Calculated properties

With HSE06 at r2SCAN's lattice, we obtain for a complex of H in an interstitial position and substitutional N in diamond cubic elemental silicon [Fd-3m] (charge 0, C3v symmetry, local vibrational mode: the highest of 3, mainly a stretch of Si-H) a harmonic wavenumber (64-site cell, one k-point) of 2261 cm-1.

With rev-vdW-DF2, we obtain for the band of the bend of OH bonded to Si (mixed with the Si-O stretch of OH bonded to Si; motion of the slab's own bonds; the 4th highest in wavenumber of 4 such; one mode per cell) at the reacting site before the step O-H* + SiMe3(NMe2) → O-SiMe2(NMe2)* + CH4 on amorphous SiO2 with 4.1 OH/nm² (1.5 nm² supercell) (remark: such values missed their lab check in r2SCAN+rVV10; one small patch, and a learned potential made the glass; less sure, as it couples to atoms that were held) a harmonic wavenumber of 818 cm-1.